Computed values

orthorhombic lithium manganese oxide (space group No. 74) was studied in r²SCAN+U (remark: the magnetic order is undecided), where its magnetization equals 0.50 T and its energy by which FM order is favored over the best competing order equals -8 meV per magnetic atom.